Formula & Space group & Case & Functional & Remark & Result \\
\hline
tetragonal scheelite BiVO$_4$ & - & platinum-for-vanadium substitution, 1 out of 4 & vdW-DF-cx & doubtful: it includes the strain energy of another functional's geometry & ΔE$_{sub}$ 10.06 eV \\
Cs$_2$IrOCl$_5$(001) surface & Cmcm & 4.3-Å-thick slab & DFT-LDA & doubtful: it includes the strain energy of another functional's geometry & E$_{surf}$ 0.19 J m⁻² \\